- Y$_{2}$Si$_{2}$O$_{7}$ (amorphous), one N2 molecule, at one cell's bottleneck, in a ring of 2 Y, 3 Si and 5 O atoms, centred 1.74 Å from the nearest atom of the undisturbed glass, closest contact N to O 2.35 Å: transition-state theory on r2SCAN+rVV10 (remark: not checked against measurements; a learned potential made the glass; bonds of the glass change; a lower path may be missing; uncertain by an order of magnitude or more; a real film may be far more permeable) base-10 logarithm of the gas permeability of that cell in mol/(m·s·Pa) at 25 °C in the dilute limit -80.2, base-10 logarithm of the gas permeability of that cell in mol/(m·s·Pa) at 200 °C in the dilute limit -56.3, base-10 logarithm of the gas permeability of that cell in mol/(m·s·Pa) at 400 °C in the dilute limit -44.2, base-10 logarithm of the gas permeability of that cell in mol/(m·s·Pa) at 900 °C in the dilute limit -31.8
- amorphous SiO2 with one OH group to six Si (modelled as Si36O75H6), one Cl2 molecule, at one cell's bottleneck, in a ring of 8 Si and 8 O atoms, centred 0.69 Å from the nearest atom of the undisturbed glass, closest contact Cl to H 2.17 Å: transition-state theory on r2SCAN+rVV10 (remark: not checked against measurements; the glass is a bond-switching model; a lower path may be missing; uncertain by an order of magnitude or more; a real film may be far more permeable) base-10 logarithm of the gas permeability of that cell in mol/(m·s·Pa) at 200 °C in the dilute limit -40.3, base-10 logarithm of the gas permeability of that cell in mol/(m·s·Pa) at 400 °C in the dilute limit -33.2